formula; space group; method; result
LiBC; P63/mmc, No. 194; DFT-r2SCAN; "density 2.17 g/cm³; cohesive energy 5.58 eV/atom"
YCuTe2; Pnma, No. 62; DFT-r2SCAN; "density 5.95 g/cm³; energy above competing phases 38 meV/atom; cohesive energy 4.19 eV/atom"
Pr3Pt2P; Cmmm, No. 65; DFT-r2SCAN; "density 9.14 g/cm³; energy above competing phases 87 meV/atom; states at Fermi level 0.78 per eV per atom"
CaHf4Pd3; P4/mmm, No. 123; DFT-r2SCAN; "density 11.17 g/cm³; energy above competing phases 5 meV/atom; cohesive energy 5.55 eV/atom; states at Fermi level 0.65 per eV per atom"
BaSrCdF6; P3m1, No. 156; DFT-r2SCAN; "density 5.12 g/cm³; energy above competing phases 46 meV/atom; cohesive energy 4.72 eV/atom"
Er4Cu(C2O4)2(HPO3)4(OH)·7H2O; P1; r²SCANh; density 3.70 g/cm³
La3Co4Ge2Si2; Immm, No. 71; DFT-r2SCAN; "density 6.80 g/cm³; energy above competing phases 84 meV/atom; cohesive energy 4.90 eV/atom; states at Fermi level 0.58 per eV per atom"
Ba3AuH5; P63/mmc, No. 194; DFT-r2SCAN; "density 5.62 g/cm³; energy above competing phases 60 meV/atom; cohesive energy 2.96 eV/atom"